Task: estimate the DFT (r2SCAN) result for Ca6CSb2O (Fm-3m, no. 225).
Answer: theoretical density 3.65 g/cm³, decomposition energy (negative if stable) 36 meV/atom and E_coh per atom 4.12 eV per atom

Task: estimate the DFT (r2SCAN) result for WRe2N (P-3m1).
Answer: theoretical density 18.91 g/cm³, E_coh per atom 7.09 eV per atom and Fermi-level density of states 0.464 per eV per atom

Q: What does r²SCAN+U give for CsCuO2 (R-3)?
A: The theoretical density is 4.68 g/cm³.

Task: estimate the r²SCAN+rVV10 result for CdPtTe2Cl2 (P-3m1, no. 164).
Answer: theoretical density 6.56 g/cm³, decomposition energy (negative if stable) 29 meV/atom and E_coh per atom 3.41 eV per atom

Task: estimate the DFT (r2SCAN) result for BCT-ZnO.
Answer: theoretical density 5.45 g/cm³, decomposition energy (negative if stable) 33 meV/atom and E_coh per atom 3.73 eV per atom
Measurements on ZnO (P63mc) find a cohesive energy of 173.8 kcal/mol (atomization energy per formula unit). Measurements on ZnO (wurtzite, P63mc) find a density of 5.7 g/cm³ (300 K).

Q: What does DFT (r2SCAN) give for Ca3LaIr (P4/mmm, no. 123)?
A: The theoretical density is 4.07 g/cm³, the decomposition energy (negative if stable) is 23 meV/atom, the E_coh per atom is 3.79 eV per atom and the Fermi-level density of states is 0.64 per eV per atom.

Q: What does r²SCAN+rVV10 give for NbNS (P213, no. 198)?
A: The theoretical density is 5.41 g/cm³ and the E_coh per atom is 5.98 eV per atom.

Q: What does DFT (r2SCAN) give for ScGaNb2O8 (Cm)?
A: The theoretical density is 4.53 g/cm³, the decomposition energy (negative if stable) is 26 meV/atom and the E_coh per atom is 6.47 eV per atom.

Q: What does r²SCAN+rVV10 give for Tl4BaTe3 (P4/ncc)?
A: The theoretical density is 7.86 g/cm³ and the E_coh per atom is 3.17 eV per atom.

Task: estimate the r²SCAN+U+rVV10 result for Co7Si6O12Cl14 (P-3, no. 147).
Answer: theoretical density 3.01 g/cm³ and decomposition energy (negative if stable) 27 meV/atom

Task: estimate the DFT (r2SCAN) result for Y4Be4Al3Si (P-6m2, no. 187).
Answer: theoretical density 3.68 g/cm³, decomposition energy (negative if stable) 101 meV/atom, E_coh per atom 4.30 eV per atom and Fermi-level density of states 0.62 per eV per atom

Task: estimate the r²SCAN+rVV10 result for Mg11Zn(NO3)2(OH)14F8 (P1, no. 1).
Answer: theoretical density 2.58 g/cm³, decomposition energy (negative if stable) 15 meV/atom and E_coh per atom 4.41 eV per atom